Calculated properties

Compound & Symmetry & Case & Functional & Result \\
\hline
Li4NbO5 & P1 & - & r²SCAN & calculated band-gap energy 3.2 eV \\
sodium tetrahydridogallate (NaGaH4) & I4_1/a & (213) surface & r²SCAN & surface formation energy 0.1 J/m^2 \\
Mg2MoO5 & Cc & - & r²SCAN & total magnetic moment per atom 0.0 μB/atom \\
TiOs3O8 (titanium osmium oxide) & P2 & - & PBEsol & incompressibility 263 GPa \\